DFT results

PBEsol predicts that the (001) face of Zr3Ga3Al (C2/m, no. 12) (12.6 Å thick film) has a vacuum work function of 3.93 eV.
PBEsol predicts that Y2Cu4Al3Ga (Amm2, no. 38) has an average distance d_avg from Al to the 5 nearest atoms of 2.442 Å.